| Compound | Case | Theory | Remark | Result |
|---|---|---|---|---|
| the reaction cyclo[CH(SiH)CHCHCHCH]* → (Cp)* + SiH* on Si-terminated C54-TiSi2(111) | - | harmonic transition-state theory on rev-vdW-DF2 | this method missed its lab check on barriers | 200 °C forward rate constant, log10(k/s⁻¹) 6.9; 300 °C forward rate constant, log10(k/s⁻¹) 7.9; 400 °C forward rate constant, log10(k/s⁻¹) 8.6 |
| surface reaction HF_ad → F_ad + H_ad on Ru(0001) in the presence of 9.8 preadsorbed O per nm² | periodic surface cell of 1.02 square nanometres | harmonic transition-state theory on rev-vdW-DF2 | this method missed its lab check on clean surfaces' barriers | 200 °C forward rate constant, log10(k/s⁻¹) 4.4; 300 °C forward rate constant, log10(k/s⁻¹) 5.9; 400 °C forward rate constant, log10(k/s⁻¹) 6.9; log10 of the reverse rate constant in s⁻¹ at 300 °C, per site at unit coverages 7.2; log10 of the reactive sticking coefficient at 300 °C, neglecting site blocking by the layer -5.8 |
| the reaction CH3CH* → CH2CH* + H* on Mo/N-terminated β-Mo2N(001) | - | harmonic transition-state theory on RPBE//rev-vdW-DF2 | - | 200 °C forward rate constant, log10(k/s⁻¹) 8.6; 300 °C forward rate constant, log10(k/s⁻¹) 9.4; 400 °C forward rate constant, log10(k/s⁻¹) 9.9; log10 of the reverse rate constant in s⁻¹ at 300 °C, per site at unit coverages 7.6 |
| H elimination from adsorbed cyclo[CH(SiH₂)CHCHCHCH] to adsorbed cyclo[CH(SiH)CHCHCHCH] plus adsorbed H on the Si-terminated NbSi₂(101̄2) surface | - | harmonic transition-state theory on RPBE//rev-vdW-DF2 | - | 200 °C forward rate constant, log10(k/s⁻¹) 5.7; 300 °C forward rate constant, log10(k/s⁻¹) 7.0; 400 °C forward rate constant, log10(k/s⁻¹) 8.0; log10 of the reverse rate constant in s⁻¹ at 300 °C, per site at unit coverages 5.6 |
| the reaction MoO2Cl* → MoO2* + Cl* on Si-terminated hexagonal MoSi2(10-11) | - | harmonic transition-state theory on r2SCAN+rVV10//rev-vdW-DF2 | the same calculation in rev-vdW-DF2 missed its lab check on barriers | 200 °C forward rate constant, log10(k/s⁻¹) 5.3; 300 °C forward rate constant, log10(k/s⁻¹) 6.6; 400 °C forward rate constant, log10(k/s⁻¹) 7.4; log10 of the reverse rate constant in s⁻¹ at 300 °C, per site at unit coverages 6.5 |
| reaction Rh(C2H4)* → Rh* + C2H4* on Si-terminated MnP-type RhSi(011) (axes b < a < c) | - | harmonic transition-state theory on r2SCAN+rVV10//rev-vdW-DF2 | the same calculation in rev-vdW-DF2 missed its lab check on barriers | 200 °C forward rate constant, log10(k/s⁻¹) -1.5; 300 °C forward rate constant, log10(k/s⁻¹) 0.9; 400 °C forward rate constant, log10(k/s⁻¹) 2.6; log10 of the reverse rate constant in s⁻¹ at 300 °C, per site at unit coverages 7.1 |
| Langmuir–Hinshelwood reaction of Co(acac)2 with atomic oxygen to give Co(CH₃C(O)CHC(CH₂)O)(acac)* and OH* on the Co(0001) facet | acac: acetylacetonate | harmonic transition-state theory on rev-vdW-DF2 | this method missed its lab check on barriers; the barrier may be too low, as DFT didn't follow the whole path | log10 of the forward rate constant in s⁻¹ at 200 °C, per site at unit coverages 5.3; log10 of the forward rate constant in s⁻¹ at 300 °C, per site at unit coverages 6.5; log10 of the forward rate constant in s⁻¹ at 400 °C, per site at unit coverages 7.4; log10 of the reverse rate constant in s⁻¹ at 300 °C, per site at unit coverages 5.8 |
| reaction Al(C2H5)(Cp)* → Al(Cp)* + C2H5* on Al/Ir-terminated IrAl(110) | - | harmonic transition-state theory on optB88-vdW//rev-vdW-DF2 | the same calculation in rev-vdW-DF2 missed its lab check on barriers; no saddle, as the path falls straight to the products | 200 °C forward rate constant, log10(k/s⁻¹) 1.8; 300 °C forward rate constant, log10(k/s⁻¹) 3.9; 400 °C forward rate constant, log10(k/s⁻¹) 5.4; log10 of the reverse rate constant in s⁻¹ at 300 °C, per site at unit coverages 4.6 |
| dissociation of adsorbed HCHO into adsorbed HCO and an adsorbed H atom on Ni-terminated δ-Ni₂Si(100) (axes b < a < c) | - | harmonic transition-state theory on RPBE//rev-vdW-DF2 | - | 200 °C forward rate constant, log10(k/s⁻¹) 11.1; 300 °C forward rate constant, log10(k/s⁻¹) 11.4; 400 °C forward rate constant, log10(k/s⁻¹) 11.6; log10 of the reverse rate constant in s⁻¹ at 300 °C, per site at unit coverages 9.3; log10 of the reaction probability per incident gas molecule at 300 °C -2.2 |
| fragmentation of adsorbed RuCl(CO) into RuCl and CO adspecies on Al-terminated RuAl(100) | - | harmonic transition-state theory on optB88-vdW//rev-vdW-DF2 | the same calculation in rev-vdW-DF2 missed its lab check on barriers | 200 °C forward rate constant, log10(k/s⁻¹) -4.7; 300 °C forward rate constant, log10(k/s⁻¹) -1.6; 400 °C forward rate constant, log10(k/s⁻¹) 0.5; log10 of the reverse rate constant in s⁻¹ at 300 °C, per site at unit coverages 7.8 |
| bond scission of adsorbed AlHBr that gives AlH* and Br* on tungsten (110) | - | harmonic transition-state theory on RPBE//rev-vdW-DF2 | - | 200 °C forward rate constant, log10(k/s⁻¹) 5.8; 300 °C forward rate constant, log10(k/s⁻¹) 6.9; 400 °C forward rate constant, log10(k/s⁻¹) 7.7; log10 of the reverse rate constant in s⁻¹ at 300 °C, per site at unit coverages 9.1 |
| detachment of one carbon atom from a C4* star to form CCC* and C* on Rh(111) | star-C4: three bare carbon atoms around a fourth | harmonic transition-state theory on RPBE//rev-vdW-DF2 | - | 200 °C forward rate constant, log10(k/s⁻¹) 6.3; 300 °C forward rate constant, log10(k/s⁻¹) 7.5; 400 °C forward rate constant, log10(k/s⁻¹) 8.4; log10 of the reverse rate constant in s⁻¹ at 300 °C, per site at unit coverages 1.6 |
| the reaction CH3* + O* → CH2* + OH* on Mo(110) | - | harmonic transition-state theory on r2SCAN+rVV10//rev-vdW-DF2 | the same calculation in rev-vdW-DF2 missed its lab check on barriers | log10 of the forward rate constant in s⁻¹ at 200 °C, per site at unit coverages -1.2; log10 of the forward rate constant in s⁻¹ at 300 °C, per site at unit coverages 1.3; log10 of the forward rate constant in s⁻¹ at 400 °C, per site at unit coverages 3.1; log10 of the reverse rate constant in s⁻¹ at 300 °C, per site at unit coverages 7.8 |
| transfer of an N,N'-diisopropylacetamidinato ligand from Al(iPr-amd)(CH₃)₂* to the Al/Ni-terminated NiAl(110) surface, leaving Al(CH₃)₂* | iPr-amd: N,N'-diisopropylacetamidinate | harmonic transition-state theory on rev-vdW-DF2 | this method missed its lab check on barriers | 200 °C forward rate constant, log10(k/s⁻¹) 9.4; 300 °C forward rate constant, log10(k/s⁻¹) 9.6; 400 °C forward rate constant, log10(k/s⁻¹) 9.7; log10 of the reverse rate constant in s⁻¹ at 300 °C, per site at unit coverages 7.6; log10 of the reaction probability per incident gas molecule at 300 °C -2.0 |
| bond-breaking step that turns adsorbed CH₃NCHCH into adsorbed CH₃NCHC plus hydrogen adatom on Co/Si-terminated CoSi(100) | - | harmonic transition-state theory on r2SCAN+rVV10//rev-vdW-DF2 | the same calculation in rev-vdW-DF2 missed its lab check on barriers; the barrier may be too low, as DFT didn't follow the whole path; the slab's lower magnetic state isn't used | 200 °C forward rate constant, log10(k/s⁻¹) 8.8; 300 °C forward rate constant, log10(k/s⁻¹) 9.6; 400 °C forward rate constant, log10(k/s⁻¹) 10.2; log10 of the reverse rate constant in s⁻¹ at 300 °C, per site at unit coverages 7.1 |
| the reaction CH2CH(CH2)O* → CH2CH(CH)O* + H* on Ir(211) | - | harmonic transition-state theory on RPBE//rev-vdW-DF2 | - | 200 °C forward rate constant, log10(k/s⁻¹) 1.2; 300 °C forward rate constant, log10(k/s⁻¹) 3.2; 400 °C forward rate constant, log10(k/s⁻¹) 4.7; log10 of the reverse rate constant in s⁻¹ at 300 °C, per site at unit coverages 3.6 |